Simulation summary

* Zr(Hf) substitutional point defect at the 180° domain wall with (010) wall plane in FE orthorhombic Pca2_1 HfO2, tetragonal pattern kept, polar layers in register, -2% biaxial strain transverse to the polar axis, charge 0, defect at (0, 0, 0) (non-polar parent cell), 1 defect per 52 Å² of wall, path with O staying inside its cation tetrahedron: HSE06 on r2SCAN+rVV10 geometries (remark: not checked against measurements) barrier to the wall stepping through the defect in the more favorable direction 0.100 eV, barrier to the wall stepping through the defect in the less favourable direction 0.125 eV, maximum cumulative energy rise as the domain wall passes the defect, easier direction 0.162 eV, overall migration barrier of the domain wall past the defect in the harder direction 0.163 eV, domain-wall motion barrier without the defect, for the same wall area 0.136 eV